Computed values

Task: estimate the GW (G₀W₀@PBE) result for Sn2NF (Pmn2_1, no. 31) (-3% uniaxial deformation along [100]).
Answer: calculated energy gap 0.31 eV

Task: estimate the PET-OMAD-S (machine-learned potential) result for ordered K0.5Na0.5Br (P-3m1, no. 164).
Answer: volume 30.4 A^3/atom

Q: What does DFT-PBEsol give for Ag2Co3Eu (P6/mmm, no. 191) (remark: doubtful)?
A: The density of electronic states g(E) within roughly 0.2 eV on either side of the Fermi level is 1.977 states/eV per atom and the spin polarization around the Fermi energy is 21.07 %.

Q: What does PBE+D3 give for B2NP (P3m1)?
A: The density of electronic states g(E) within roughly 0.4 eV on either side of the Fermi level is 0.231 states/eV per atom.

Task: estimate the RPBE result for Zn2CdS3 (P3m1, no. 156) (-2.4% uniaxial deformation along [1-100]).
Answer: calculated direct gap Eg,dir 1.536 eV

Task: estimate the DFT-PBEsol result for KFeF3 (Pm-3m).
Answer: density ρ 3.680 g/cm^3, mean nearest-neighbour (NN) spacing 2.216 Å, a-axis lattice constant 4.093 Å and mean distance d_avg of the 6 nearest atoms from the Fe site 2.046 Å
In experiments on KFeF3 (Pm-3m), a = 4.121 Å (cubic perovskite).

Task: estimate the GLLB-SC result for Ta3Al3N8 (P-6, no. 174) (under 15 GPa).
Answer: calculated direct gap Eg,dir 2.859 eV

Task: estimate the GFN1-xTB (tight binding) result for NiC6 (P6/mmm) (remark: without LO-TO splitting).
Answer: highest optical phonon frequency at Γ 1434 1/cm